1. MgTl2ZnF6 [Fm-3m]: hybrid DFT (HSE06) V/N 14.1 Å³/atom
2. BaLa [P-3m1], on the lattice of BaSr: DFT (LDA) (remark: doubtful) mean carrier speed at the Fermi energy 1.892 10⁵ m/s